First-principles data

Na2CaSb2 (P42/mnm) by HSE06 => computed VBM–CBM gap 0.23 eV
Tl5InTe4 (P-1) by r2SCAN+rVV10 => volumetric mass density 7.86 g/cm³, cohesive energy per atom 2.78 eV/atom
Li5Ti3O8 (R-3m) by r2SCAN+U => volumetric mass density 3.58 g/cm³, energy above the lowest-energy combination of other phases 34 meV/atom, total density of states (TDOS) at EF 0.15 per eV per atom
KIr2Ga2 (I4/mmm) by r²SCAN => volumetric mass density 9.79 g/cm³, cohesive energy per atom 4.36 eV/atom, total density of states (TDOS) at EF 0.379 per eV per atom